Calculated properties

formula; case; functional; remark; result
interstitial O near the interface of orthorhombic HfO2(100) on amorphous SiO2; 1.3 Å into the amorphous SiO2 from interface 1, bonded to 1 O + 1 Si at charge 0, bonded to 1 Hf + 1 Si at charge -2; TASK; "one site in one model; shallow levels aren't counted"; "lowest-formation-energy charge state at the VBM of orthorhombic HfO₂ 0.00 e; equilibrium defect charge state for EF at the orthorhombic HfO₂ CBM -2 e"
w-aluminum nitride; carbon substitutional on nitrogen (C(N)), -1 charge state, 1 × 10²⁰ defects per cm³, excluding scattering by free carriers, isotropic average; HSE06 (partly with r²SCAN force constants) + T-matrix and Boltzmann transport; "the same calculation in r2SCAN missed its lab check on dopants that give free carriers; the defect's scattering is probably a little low; the change in the bonds probably reaches beyond the atoms calculated"; lattice thermal conductivity at 300 K with defect scattering from force-constant changes only 296 W m-1 K-1
COS/monoclinic HfO₂(1̄11) adsorption system, bare surface; molecular adsorbate, areal density 0.76 nm⁻²; r²SCAN+rVV10; -; "shortest interfacial S-Hf bond, adsorbate S to substrate Hf 2.72 Å; shortest interfacial C-Hf bond, adsorbate C to substrate Hf 2.67 Å; shortest interfacial O-Hf bond, adsorbate O to substrate Hf 2.20 Å; shortest interfacial C-O bond, adsorbate C to substrate O 1.33 Å; largest change in S–C bond distance upon adsorption 0.149 Å; largest change in C–O bond distance upon adsorption 0.105 Å"
the aqueous cleavage of the Si-Si bond of Si(SiH3)F2-SiH3 (a cluster model of silicon) by HCl; 3 further explicit waters, etchant at 1 mol/L, its parts already together, associative path; B3LYP-D4/C-PCM; this method missed its lab check; increase in Gibbs energy at 25 °C across the pair of points setting the barrier in ωB97M-V 135.2 kJ mol⁻¹